When a substitutional Zr impurity at the Nb site (Zr_Nb) in double perovskite strontium aluminum niobate (1 in 4) is calculated with hybrid DFT (HSE06) (remark: doubtful: it includes the strain energy of another functional's geometry), the substitution energy E_sub is 1.54 eV.

When a substitutional Mn impurity at the Ti site (Mn_Ti) in cubic titanium trifluoride (1 in 8) is calculated with DFT (r2SCAN), the substitution energy E_sub is 1.64 eV.

When a substitutional In impurity at the Ga site (In_Ga) in Co1 Ga1 Y1 (P31m, trigonal) (1 in 9) is calculated with DFT-PBEsol (remark: doubtful: the cells may differ in a second way, such as a distortion that only some of them made, so their differences needn't come from the stated change), the substitution energy E_sub is 0.48 eV.

We ran mBEEF on a substitutional F impurity at the O site (F_O) in Ba1 In2 O4 (I41/amd, tetragonal) (1 in 16) (remark: doubtful: it includes the strain energy of another functional's geometry) and found that its substitution energy E_sub is -0.18 eV.

We ran r2SCAN+SOC on a substitutional Mo impurity at the Ti site (Mo_Ti) (site 1 of 2) in Ni3Ti-type TiPt3 (1 in 8) (remark: doubtful: it includes the strain energy of another functional's geometry) and found that its substitution energy E_sub is 2.85 eV.

When N substituting for O in Ca4Bi2O (I4/mmm) (1 in 5) is calculated with DFT (r2SCAN), the substitution energy E_sub is 4.42 eV.

We ran PET-OMat-S (machine-learned potential) on a substitutional Ag impurity at the vanadium site (Ag_V) in C15 TaV2 (1 in 16) and found that its substitution energy E_sub is 1.42 eV.

We ran MS1 on a substitutional Ni impurity at the Li site (Ni_Li) (site 1 of 2) in lithium hexafluoroplumbate (R3, rhombohedral) (1 in 8) (remark: doubtful: it includes the strain energy of another functional's geometry) and found that its substitution energy E_sub is 2.24 eV.

We ran DFT (LDA) on a substitutional Ni impurity at the Cu site (Ni_Cu) in Au1 Cu1 Si2 Sr1 (I-4m2, tetragonal) (1 in 5) (remark: doubtful: it includes the strain energy of another functional's geometry) and found that its substitution energy E_sub is -0.32 eV.

We ran PET-OMAD-S (machine-learned potential) on Ir substituting for Pt in Sr6PtNi (P-31c) (1 in 4) and found that its substitution energy E_sub is 1.54 eV.

We ran DFT (r2SCAN) on a substitutional Au impurity at the Cu site (Au_Cu) in Cu4 Nb1 Pt1 (F-43m, cubic) (1 in 16) and found that its substitution energy E_sub is 0.59 eV.

We ran DFT-PBEsol on a substitutional Sc impurity at the Hf site (Sc_Hf) in Hf1 Si1 W1 (Pnma, orthorhombic) (1 in 8) and found that its substitution energy E_sub is 0.04 eV.